Calculated properties

tetragonal Nb₂RuSi₂(100) surface [P4/mbm], 12.1 Å film by rev-vdW-DF2 (remark: doubtful: it includes the strain energy of another functional's geometry) -> γ_surf 2.78 J/m²
monoclinic AuSn₂(001) surface [C2/c], 10.7 Å film by DFT-LDA (remark: doubtful: it includes the strain energy of another functional's geometry) -> γ_surf 0.73 J/m²
GdOCl [P4/nmm], (100) surface, 5.8 Å film by GGA-PBEsol -> γ_surf 0.90 J/m²
hexagonal Pd₂AgZn₆(10-10) surface [P-62m], 6.4 Å film by SevenNet-0 (machine-learned potential) -> γ_surf 0.99 J/m²
monoclinic MgAu₈Al₂(110) surface [C2/m], 7.7 Å film by PET-OMAD-S (machine-learned potential) -> γ_surf 1.20 J/m²
monoclinic Ca₃Mg₂Al₇(100) surface [C2/m], 4.6 Å film by GGA-PBEsol -> γ_surf 0.93 J/m²
RuIr5 [P4/mmm], (110) surface, 7.6 Å film by DFT-LDA (remark: doubtful: it includes the strain energy of another functional's geometry) -> γ_surf 3.90 J/m²
monoclinic MgHg₂Te₃(010) surface [Cc], 13.7 Å film by HSE -> γ_surf 0.23 J/m²
monoclinic NiCo₂Se₄(001) surface [C2/m], 5.3 Å film by GGA-PBEsol -> γ_surf 0.92 J/m²
cubic In₂Ge(110) surface [Fm-3m], 7.2 Å film by WC (remark: doubtful: it includes the strain energy of another functional's geometry) -> γ_surf 0.51 J/m²
Fe2PtNi4 [Cm], (010) surface, 5.1 Å film by r²SCAN -> γ_surf 2.32 J/m²
Fe3Si4 [C2/m], (010) surface, 5.4 Å film by r²SCAN (remark: doubtful) -> γ_surf 1.87 J/m²
hexagonal HfTaB₄(11-20) surface [P6/mmm], 6.2 Å film by r2SCAN+SOC -> γ_surf 2.99 J/m²
orthorhombic V₄Pd(100) surface [Fmmm], 9.2 Å film by HSE (remark: doubtful: it includes the strain energy of another functional's geometry) -> γ_surf 2.49 J/m²
trigonal La₂YO₃(10-10) surface [P-3m1], 12.1 Å film by SevenNet-0 (machine-learned potential) -> γ_surf 0.84 J/m²
Ba5Sb4 [Cmce], (001) surface, 18.0 Å film by DFT-LDA (remark: doubtful: it includes the strain energy of another functional's geometry) -> γ_surf 0.54 J/m²
tetragonal ScRh₂Si(100) surface [I4/mmm], 8.2 Å film by PET-OMAD-S (machine-learned potential) -> γ_surf 1.53 J/m²
monoclinic PdNi₂Sn₄(001) surface [C2/m], 15.2 Å film by SG4 (remark: doubtful: it includes the strain energy of another functional's geometry) -> γ_surf 1.20 J/m²
LaIrPtSi2 [P4/nmm], (100) surface, 8.4 Å film by GGA-PBEsol -> γ_surf 1.72 J/m²
rhombohedral MgYPt₄Al₂(11-20) surface [R-3m], 8.6 Å film by GGA-PBEsol -> γ_surf 1.54 J/m²
tetragonal Rb₂CdF₂Cl₂(100) surface [I4/mmm], 4.6 Å film by GGA-PBEsol -> γ_surf 0.25 J/m²
tetragonal TiAgAl₂(100) surface [I-4m2], 7.8 Å film by EAM (force field) -> γ_surf 1.05 J/m²
Gd3CuO6 [P-1], (110) surface, 5.9 Å film by LDA+U+SOC (remark: doubtful: it includes the strain energy of another functional's geometry) -> γ_surf 1.05 J/m²
monoclinic Ni₃Cu₇(010) surface [C2/m], 7.1 Å film by DFT-LDA (remark: doubtful: it includes the strain energy of another functional's geometry) -> γ_surf 2.28 J/m²